| Formula | System | Functional | Remark | Result |
|---|---|---|---|---|
| gas-phase reaction Hf(CH3)2Cp2 + Si(NH2)4 → Hf(CH3)2(NH2)Cp + Si(NH2)3(cyclo[CHCHCHCHCH]) | second reactant: a molecular model of an amino group; surface modeled: silicon nitride | transition-state theory with Eckart tunneling on PBE0-D3(BJ)//ωB97X-D3(BJ) | not checked against measurements; another of the model's groups binds in the highest saddle, which may lie too low; a lower saddle may exist | log10 of the high-pressure-limit rate constant (cm³ molecule⁻¹ s⁻¹) at 100 °C -34.5; log10 of the high-pressure-limit rate constant (cm³ molecule⁻¹ s⁻¹) at 200 °C -30.7; log10 of the high-pressure-limit rate constant (cm³ molecule⁻¹ s⁻¹) at 300 °C -28.2; log10 of the high-pressure-limit rate constant (cm³ molecule⁻¹ s⁻¹) at 400 °C -26.4 |
| gas-phase conversion of AlH(CH3)2 to AlH(CH3)(OOH) via protonolysis by H2O2 with release of CH4 | - | transition-state theory with Eckart tunneling on r2SCAN-D4//ωB97X-D3(BJ) | the same calculation in ωB97M-V missed its lab check on rates; overstated, as the saddle lies below the reactants | log10 of the high-pressure-limit rate constant (cm³ molecule⁻¹ s⁻¹) at 100 °C -11.0; log10 of the high-pressure-limit rate constant (cm³ molecule⁻¹ s⁻¹) at 200 °C -11.6; log10 of the high-pressure-limit rate constant (cm³ molecule⁻¹ s⁻¹) at 300 °C -12.0; log10 of the high-pressure-limit rate constant (cm³ molecule⁻¹ s⁻¹) at 400 °C -12.2 |
| gas-phase conversion of SiHI2OCH3 to SiI2(OCH3)2 via protonolysis by CH3OH with release of H2 | - | transition-state theory with Eckart tunneling on PBE0-D3(BJ)//ωB97X-D3(BJ) | the same calculation in ωB97M-V missed its lab check on rates | log10 of the high-pressure-limit rate constant (cm³ molecule⁻¹ s⁻¹) at 100 °C -28.5; log10 of the high-pressure-limit rate constant (cm³ molecule⁻¹ s⁻¹) at 200 °C -25.8; log10 of the high-pressure-limit rate constant (cm³ molecule⁻¹ s⁻¹) at 300 °C -23.9; log10 of the high-pressure-limit rate constant (cm³ molecule⁻¹ s⁻¹) at 400 °C -22.5 |
| the gas-phase protolysis TaHCp2(OH)2 + H2O → TaCp2(OH)3 + H2 | - | transition-state theory with Eckart tunneling on r2SCAN-D4//ωB97X-D3(BJ) | the same calculation in ωB97M-V missed its lab check on rates | log10 of the high-pressure-limit rate constant (cm³ molecule⁻¹ s⁻¹) at 100 °C -20.2; log10 of the high-pressure-limit rate constant (cm³ molecule⁻¹ s⁻¹) at 200 °C -18.8; log10 of the high-pressure-limit rate constant (cm³ molecule⁻¹ s⁻¹) at 300 °C -17.8; log10 of the high-pressure-limit rate constant (cm³ molecule⁻¹ s⁻¹) at 400 °C -17.1 |
| gas-phase conversion of Nb(CH3)3Cl2 to Nb(CH3)2Cl2I via protonolysis by HI with release of CH4 | - | transition-state theory with Eckart tunneling on CCSD(T)//ωB97X-D3(BJ) | the same calculation in ωB97M-V missed its lab check on rates; its basis overbinds saddles with such heavy atoms, so the barrier is probably too low | log10 of the high-pressure-limit rate constant (cm³ molecule⁻¹ s⁻¹) at 100 °C -18.3; log10 of the high-pressure-limit rate constant (cm³ molecule⁻¹ s⁻¹) at 200 °C -17.3; log10 of the high-pressure-limit rate constant (cm³ molecule⁻¹ s⁻¹) at 300 °C -16.6; log10 of the high-pressure-limit rate constant (cm³ molecule⁻¹ s⁻¹) at 400 °C -16.1 |
| gas-phase reaction MoOF4 + SiCl(OSiH3)3 → MoOClF3 + SiF(OSiH3)3 | second reactant: a molecular model of a chloride; surface modeled: silica | transition-state theory with Eckart tunneling on ωB97M-V//ωB97X-D3(BJ) | not checked against measurements | log10 of the high-pressure-limit rate constant (cm³ molecule⁻¹ s⁻¹) at 100 °C -24.6; log10 of the high-pressure-limit rate constant (cm³ molecule⁻¹ s⁻¹) at 200 °C -22.7; log10 of the high-pressure-limit rate constant (cm³ molecule⁻¹ s⁻¹) at 300 °C -21.5; log10 of the high-pressure-limit rate constant (cm³ molecule⁻¹ s⁻¹) at 400 °C -20.6 |
| the gas-phase oxidative addition Ir(Me-amd)(CO) + CH3OH → IrH(Me-amd)(CH3O)(CO) | Me-amd: N,N'-dimethylacetamidinate | transition-state theory with Eckart tunneling on ωB97M-V//ωB97X-D3(BJ) | this method missed its lab check on rates; overstated, as the saddle lies below the reactants; may be far slower at low pressure | log10 of the high-pressure-limit rate constant (cm³ molecule⁻¹ s⁻¹) at 100 °C -10.0; log10 of the high-pressure-limit rate constant (cm³ molecule⁻¹ s⁻¹) at 200 °C -11.0; log10 of the high-pressure-limit rate constant (cm³ molecule⁻¹ s⁻¹) at 300 °C -11.6; log10 of the high-pressure-limit rate constant (cm³ molecule⁻¹ s⁻¹) at 400 °C -12.1 |
| the gas-phase oxidative addition NbCp(CO)3 + CH3OH → NbH(CH3O)Cp(CO)3 | - | transition-state theory with Eckart tunneling on PBE0-D3(BJ)//ωB97X-D3(BJ) | the same calculation in ωB97M-V missed its lab check on rates; may be far slower at low pressure | log10 of the high-pressure-limit rate constant (cm³ molecule⁻¹ s⁻¹) at 100 °C -19.3; log10 of the high-pressure-limit rate constant (cm³ molecule⁻¹ s⁻¹) at 200 °C -18.4; log10 of the high-pressure-limit rate constant (cm³ molecule⁻¹ s⁻¹) at 300 °C -17.7; log10 of the high-pressure-limit rate constant (cm³ molecule⁻¹ s⁻¹) at 400 °C -17.2 |
| gas-phase conversion of SnCl4 to Sn(OOH)Cl3 via protonolysis by H2O2 with release of HCl | - | transition-state theory with Eckart tunneling on PBE0-D3(BJ)//ωB97X-D3(BJ) | the same calculation in ωB97M-V missed its lab check on rates | log10 of the high-pressure-limit rate constant (cm³ molecule⁻¹ s⁻¹) at 100 °C -22.3; log10 of the high-pressure-limit rate constant (cm³ molecule⁻¹ s⁻¹) at 200 °C -20.4; log10 of the high-pressure-limit rate constant (cm³ molecule⁻¹ s⁻¹) at 300 °C -19.2; log10 of the high-pressure-limit rate constant (cm³ molecule⁻¹ s⁻¹) at 400 °C -18.3 |
| gas-phase protolysis NbH3Cp2 + CH3OH → NbH3(CH3O)Cp + CpH | - | transition-state theory with Eckart tunneling on ωB97M-V//ωB97X-D3(BJ) | this method missed its lab check on rates | log10 of the high-pressure-limit rate constant (cm³ molecule⁻¹ s⁻¹) at 100 °C -34.8; log10 of the high-pressure-limit rate constant (cm³ molecule⁻¹ s⁻¹) at 200 °C -30.4; log10 of the high-pressure-limit rate constant (cm³ molecule⁻¹ s⁻¹) at 300 °C -27.4; log10 of the high-pressure-limit rate constant (cm³ molecule⁻¹ s⁻¹) at 400 °C -25.4 |
| gas-phase conversion of Rh(CH2CHCH2)(CO)2 to Rh(CH3S)(CO)2 via protonolysis by CH3SH with release of CH3CHCH2 | - | transition-state theory with Eckart tunneling on PW6B95-D3(BJ)//ωB97X-D3(BJ) | the same calculation in ωB97M-V missed its lab check on rates | log10 of the high-pressure-limit rate constant (cm³ molecule⁻¹ s⁻¹) at 100 °C -20.3; log10 of the high-pressure-limit rate constant (cm³ molecule⁻¹ s⁻¹) at 200 °C -19.1; log10 of the high-pressure-limit rate constant (cm³ molecule⁻¹ s⁻¹) at 300 °C -18.4; log10 of the high-pressure-limit rate constant (cm³ molecule⁻¹ s⁻¹) at 400 °C -17.8 |
| Ti(CH3)Cl3 + (CH3)2NNH2 → Ti(CH3N(CH3)NH)Cl3 + CH4 (protonolysis, gas phase) | - | transition-state theory with Eckart tunneling on PBE0-D3(BJ)//ωB97X-D3(BJ) | the same calculation in ωB97M-V missed its lab check on rates | log10 of the high-pressure-limit rate constant (cm³ molecule⁻¹ s⁻¹) at 100 °C -19.6; log10 of the high-pressure-limit rate constant (cm³ molecule⁻¹ s⁻¹) at 200 °C -18.9; log10 of the high-pressure-limit rate constant (cm³ molecule⁻¹ s⁻¹) at 300 °C -18.4; log10 of the high-pressure-limit rate constant (cm³ molecule⁻¹ s⁻¹) at 400 °C -18.0 |
| the gas-phase ligand exchange PtH(CH3)(CO)2 + BH3 → PtH2(CO)2 + BH2CH3 | - | transition-state theory with Eckart tunneling on PW6B95-D3(BJ)//ωB97X-D3(BJ) | not checked against measurements; overstated, as the saddle lies below the reactants | log10 of the high-pressure-limit rate constant (cm³ molecule⁻¹ s⁻¹) at 100 °C -14.0; log10 of the high-pressure-limit rate constant (cm³ molecule⁻¹ s⁻¹) at 200 °C -13.9; log10 of the high-pressure-limit rate constant (cm³ molecule⁻¹ s⁻¹) at 300 °C -13.8; log10 of the high-pressure-limit rate constant (cm³ molecule⁻¹ s⁻¹) at 400 °C -13.7 |
| ligand-exchange pathway from CoCl2 + SiH2Cl2 to CoHCl + SiHCl3 in the gas phase | - | transition-state theory with Eckart tunneling on PBE0-D3(BJ)//ωB97X-D3(BJ) | not checked against measurements | log10 of the high-pressure-limit rate constant (cm³ molecule⁻¹ s⁻¹) at 100 °C -20.0; log10 of the high-pressure-limit rate constant (cm³ molecule⁻¹ s⁻¹) at 200 °C -18.7; log10 of the high-pressure-limit rate constant (cm³ molecule⁻¹ s⁻¹) at 300 °C -17.8; log10 of the high-pressure-limit rate constant (cm³ molecule⁻¹ s⁻¹) at 400 °C -17.2 |
| PtF6 + (CH3)2NNH2 → Pt(CH3N(CH3)NH)F5 + HF (protonolysis, gas phase) | - | transition-state theory with Eckart tunneling on PBE0-D3(BJ)//ωB97X-D3(BJ) | the same calculation in ωB97M-V missed its lab check on rates; in ωB97M-V at 300 °C it's limited by collisions, so only an upper bound; one step's saddle wasn't found in DFT; needs a change of spin, so may be far slower; overstated, as the saddle lies below the reactants; a path in another spin may be far faster; strong spin-orbit coupling is left out | base-10 logarithm of the bimolecular rate constant in cm³ molecule⁻¹ s⁻¹ for the singlet path at 100 °C in the high-pressure limit -9.5; base-10 logarithm of the bimolecular rate constant in cm³ molecule⁻¹ s⁻¹ for the singlet path at 200 °C in the high-pressure limit -9.5; base-10 logarithm of the bimolecular rate constant in cm³ molecule⁻¹ s⁻¹ for the singlet path at 300 °C in the high-pressure limit -9.4; base-10 logarithm of the bimolecular rate constant in cm³ molecule⁻¹ s⁻¹ for the singlet path at 400 °C in the high-pressure limit -9.4 |
| the gas-phase ligand exchange SiH3N(CH3)2 + In(CH3)3 → SiH2(CH3)(N(CH3)2) + InH(CH3)2 | - | transition-state theory with Eckart tunneling on ωB97M-V//ωB97X-D3(BJ) | not checked against measurements | log10 of the high-pressure-limit rate constant (cm³ molecule⁻¹ s⁻¹) at 100 °C -29.0; log10 of the high-pressure-limit rate constant (cm³ molecule⁻¹ s⁻¹) at 200 °C -26.3; log10 of the high-pressure-limit rate constant (cm³ molecule⁻¹ s⁻¹) at 300 °C -24.6; log10 of the high-pressure-limit rate constant (cm³ molecule⁻¹ s⁻¹) at 400 °C -23.3 |
| ligand-exchange pathway from SiH2F2 + BH3 to SiH3F + BH2F in the gas phase | - | transition-state theory with Eckart tunneling on CCSD(T)//ωB97X-D3(BJ) | not checked against measurements | log10 of the high-pressure-limit rate constant (cm³ molecule⁻¹ s⁻¹) at 100 °C -21.8; log10 of the high-pressure-limit rate constant (cm³ molecule⁻¹ s⁻¹) at 200 °C -20.0; log10 of the high-pressure-limit rate constant (cm³ molecule⁻¹ s⁻¹) at 300 °C -18.8; log10 of the high-pressure-limit rate constant (cm³ molecule⁻¹ s⁻¹) at 400 °C -17.9 |
| gas-phase reaction Hf(CH3O)(MeCp)2(CH3) + cyclo[OSiH2OSiH2OSiH2] → Hf(OSiH2OSiH2OSiH2OCH3)(MeCp)2(CH3) | second reactant: a molecular model of a siloxane ring of three Si; surface modeled: silica | transition-state theory with Eckart tunneling on r2SCAN-D4//ωB97X-D3(BJ) | not checked against measurements; overstated, as the saddle lies below the reactants | log10 of the high-pressure-limit rate constant (cm³ molecule⁻¹ s⁻¹) at 100 °C -19.9; log10 of the high-pressure-limit rate constant (cm³ molecule⁻¹ s⁻¹) at 200 °C -19.4; log10 of the high-pressure-limit rate constant (cm³ molecule⁻¹ s⁻¹) at 300 °C -19.0; log10 of the high-pressure-limit rate constant (cm³ molecule⁻¹ s⁻¹) at 400 °C -18.7 |
| gas-phase conversion of B(CH3)(NH2)2 to B(NH2)3 via protonolysis by NH3 with release of CH4 | - | transition-state theory with Eckart tunneling on r2SCAN-D4//ωB97X-D3(BJ) | the same calculation in ωB97M-V missed its lab check on rates | log10 of the high-pressure-limit rate constant (cm³ molecule⁻¹ s⁻¹) at 100 °C -39.1; log10 of the high-pressure-limit rate constant (cm³ molecule⁻¹ s⁻¹) at 200 °C -33.8; log10 of the high-pressure-limit rate constant (cm³ molecule⁻¹ s⁻¹) at 300 °C -30.2; log10 of the high-pressure-limit rate constant (cm³ molecule⁻¹ s⁻¹) at 400 °C -27.5 |
| gas-phase conversion of Ta(CH3)3Cl2 to Ta(NH2NH)(CH3)3Cl via protonolysis by N2H4 with release of HCl | - | transition-state theory with Eckart tunneling on ωB97M-V//ωB97X-D3(BJ) | this method missed its lab check on rates; one step's saddle wasn't found in DFT | log10 of the high-pressure-limit rate constant (cm³ molecule⁻¹ s⁻¹) at 100 °C -15.1; log10 of the high-pressure-limit rate constant (cm³ molecule⁻¹ s⁻¹) at 200 °C -15.0; log10 of the high-pressure-limit rate constant (cm³ molecule⁻¹ s⁻¹) at 300 °C -14.8; log10 of the high-pressure-limit rate constant (cm³ molecule⁻¹ s⁻¹) at 400 °C -14.7 |
| gas-phase oxygen transfer Ru(cymene) + N2O → RuO(cymene) + N2 | cymene: p-cymene | transition-state theory with Eckart tunneling on PW6B95-D3(BJ)//ωB97X-D3(BJ) (ωB97X-V for some structures) | the same calculation in ωB97M-V missed its lab check on rates; needs a change of spin, so may be far slower; overstated, as the saddle lies below the reactants; a far lower saddle may exist | triplet-channel log₁₀[k∞(100 °C)/(cm³ molecule⁻¹ s⁻¹)] -12.0; triplet-channel log₁₀[k∞(200 °C)/(cm³ molecule⁻¹ s⁻¹)] -12.5; triplet-channel log₁₀[k∞(300 °C)/(cm³ molecule⁻¹ s⁻¹)] -12.8; triplet-channel log₁₀[k∞(400 °C)/(cm³ molecule⁻¹ s⁻¹)] -13.1 |
| Ta(CH3)3Cl2 + CH3C(O)OH → Ta(CH3C(O)O)(CH3)3Cl + HCl (protonolysis, gas phase) | - | transition-state theory with Eckart tunneling on PBE0-D3(BJ)//ωB97X-D3(BJ) | the same calculation in ωB97M-V missed its lab check on rates | log10 of the high-pressure-limit rate constant (cm³ molecule⁻¹ s⁻¹) at 100 °C -15.2; log10 of the high-pressure-limit rate constant (cm³ molecule⁻¹ s⁻¹) at 200 °C -15.2; log10 of the high-pressure-limit rate constant (cm³ molecule⁻¹ s⁻¹) at 300 °C -15.2; log10 of the high-pressure-limit rate constant (cm³ molecule⁻¹ s⁻¹) at 400 °C -15.1 |
| the gas-phase oxidative addition Cu(hfac) + N2H4 → Cu(hfac)(NH2)2 | hfac: hexafluoroacetylacetonate | transition-state theory with Eckart tunneling on PW6B95-D3(BJ)//ωB97X-D3(BJ) | the same calculation in ωB97M-V missed its lab check on rates; spin-contaminated; may be far slower at low pressure; the pair may be trapped as a complex | log10 of the high-pressure-limit rate constant (cm³ molecule⁻¹ s⁻¹) at 100 °C -17.8; log10 of the high-pressure-limit rate constant (cm³ molecule⁻¹ s⁻¹) at 200 °C -17.1; log10 of the high-pressure-limit rate constant (cm³ molecule⁻¹ s⁻¹) at 300 °C -16.6; log10 of the high-pressure-limit rate constant (cm³ molecule⁻¹ s⁻¹) at 400 °C -16.2 |
| ReF6 + CH3CH(CH3)OH → Re(CH3CH(CH3)O)F5 + HF (protonolysis, gas phase) | - | transition-state theory with Eckart tunneling on r2SCAN-D4//ωB97X-D3(BJ) | the same calculation in ωB97M-V missed its lab check on rates; strong spin-orbit coupling is left out | log10 of the high-pressure-limit rate constant (cm³ molecule⁻¹ s⁻¹) at 100 °C -18.5; log10 of the high-pressure-limit rate constant (cm³ molecule⁻¹ s⁻¹) at 200 °C -17.9; log10 of the high-pressure-limit rate constant (cm³ molecule⁻¹ s⁻¹) at 300 °C -17.5; log10 of the high-pressure-limit rate constant (cm³ molecule⁻¹ s⁻¹) at 400 °C -17.2 |
| addition WOCl4(g) + HCOOH(g) → W(HCOO)(OH)Cl4(g) | - | transition-state theory with Eckart tunneling on PBE0-D3(BJ)//ωB97X-D3(BJ) | not checked against measurements; may be far slower at low pressure | log10 of the high-pressure-limit rate constant (cm³ molecule⁻¹ s⁻¹) at 100 °C -21.0; log10 of the high-pressure-limit rate constant (cm³ molecule⁻¹ s⁻¹) at 200 °C -19.5; log10 of the high-pressure-limit rate constant (cm³ molecule⁻¹ s⁻¹) at 300 °C -18.5; log10 of the high-pressure-limit rate constant (cm³ molecule⁻¹ s⁻¹) at 400 °C -17.8 |
| gas-phase conversion of ReF6 to Re(OOH)F5 via protonolysis by H2O2 with release of HF | - | transition-state theory with Eckart tunneling on ωB97M-V//ωB97X-D3(BJ) | this method missed its lab check on rates; strong spin-orbit coupling is left out | log10 of the high-pressure-limit rate constant (cm³ molecule⁻¹ s⁻¹) at 100 °C -22.7; log10 of the high-pressure-limit rate constant (cm³ molecule⁻¹ s⁻¹) at 200 °C -20.9; log10 of the high-pressure-limit rate constant (cm³ molecule⁻¹ s⁻¹) at 300 °C -19.7; log10 of the high-pressure-limit rate constant (cm³ molecule⁻¹ s⁻¹) at 400 °C -18.8 |
| gas-phase conversion of NbF5 to NbBrF4 via protonolysis by HBr with release of HF | - | transition-state theory with Eckart tunneling on PW6B95-D3(BJ)//ωB97X-D3(BJ) | the same calculation in ωB97M-V missed its lab check on rates | log10 of the high-pressure-limit rate constant (cm³ molecule⁻¹ s⁻¹) at 100 °C -17.8; log10 of the high-pressure-limit rate constant (cm³ molecule⁻¹ s⁻¹) at 200 °C -16.8; log10 of the high-pressure-limit rate constant (cm³ molecule⁻¹ s⁻¹) at 300 °C -16.1; log10 of the high-pressure-limit rate constant (cm³ molecule⁻¹ s⁻¹) at 400 °C -15.6 |
| the gas-phase oxidative addition PtCl2(CO) + SiHCl3 → PtH(SiCl3)Cl2(CO) | - | transition-state theory with Eckart tunneling on PBE0-D3(BJ)//ωB97X-D3(BJ) | the same calculation in ωB97M-V missed its lab check on rates; overstated, as the saddle lies below the reactants; may be far slower at low pressure; another path may be far faster | log10 of the high-pressure-limit rate constant (cm³ molecule⁻¹ s⁻¹) at 100 °C -11.3; log10 of the high-pressure-limit rate constant (cm³ molecule⁻¹ s⁻¹) at 200 °C -12.2; log10 of the high-pressure-limit rate constant (cm³ molecule⁻¹ s⁻¹) at 300 °C -12.8; log10 of the high-pressure-limit rate constant (cm³ molecule⁻¹ s⁻¹) at 400 °C -13.2 |
| the gas-phase abstraction Pt(acac)2 + Cl → Pt(CH3C(O)CHC(CH2)O)(acac) + HCl | acac: acetylacetonate | transition-state theory with Eckart tunneling on PBE0-D3(BJ)//ωB97X-D3(BJ) | not checked against measurements | log10 of the high-pressure-limit rate constant (cm³ molecule⁻¹ s⁻¹) at 100 °C -9.4; log10 of the high-pressure-limit rate constant (cm³ molecule⁻¹ s⁻¹) at 200 °C -9.4; log10 of the high-pressure-limit rate constant (cm³ molecule⁻¹ s⁻¹) at 300 °C -9.4; log10 of the high-pressure-limit rate constant (cm³ molecule⁻¹ s⁻¹) at 400 °C -9.4 |
| ligand-exchange pathway from GaH(CH3)2 + SiH4 to GaH2(CH3) + SiH3CH3 in the gas phase | - | transition-state theory with Eckart tunneling on PBE0-D3(BJ)//ωB97X-D3(BJ) | not checked against measurements | log10 of the high-pressure-limit rate constant (cm³ molecule⁻¹ s⁻¹) at 100 °C -28.4; log10 of the high-pressure-limit rate constant (cm³ molecule⁻¹ s⁻¹) at 200 °C -25.2; log10 of the high-pressure-limit rate constant (cm³ molecule⁻¹ s⁻¹) at 300 °C -23.2; log10 of the high-pressure-limit rate constant (cm³ molecule⁻¹ s⁻¹) at 400 °C -21.7 |
| gas-phase conversion of GeH2I2 to GeHI3 via protonolysis by HI with release of H2 | - | transition-state theory with Eckart tunneling on r2SCAN-D4//ωB97X-D3(BJ) | the same calculation in ωB97M-V missed its lab check on rates | log10 of the high-pressure-limit rate constant (cm³ molecule⁻¹ s⁻¹) at 100 °C -33.0; log10 of the high-pressure-limit rate constant (cm³ molecule⁻¹ s⁻¹) at 200 °C -28.8; log10 of the high-pressure-limit rate constant (cm³ molecule⁻¹ s⁻¹) at 300 °C -26.0; log10 of the high-pressure-limit rate constant (cm³ molecule⁻¹ s⁻¹) at 400 °C -24.0 |
| gas-phase insertion pathway from W(CH3)6 + SiF2 to W(SiF2CH3)(CH3)5 | - | transition-state theory with Eckart tunneling on r2SCAN-D4//ωB97X-D3(BJ) (ωB97X-V for some structures) | the same calculation in ωB97M-V missed its lab check on rates; overstated, as the saddle lies below the reactants; may be far slower at low pressure | log10 of the high-pressure-limit rate constant (cm³ molecule⁻¹ s⁻¹) at 100 °C -14.8; log10 of the high-pressure-limit rate constant (cm³ molecule⁻¹ s⁻¹) at 200 °C -14.8; log10 of the high-pressure-limit rate constant (cm³ molecule⁻¹ s⁻¹) at 300 °C -14.8; log10 of the high-pressure-limit rate constant (cm³ molecule⁻¹ s⁻¹) at 400 °C -14.8 |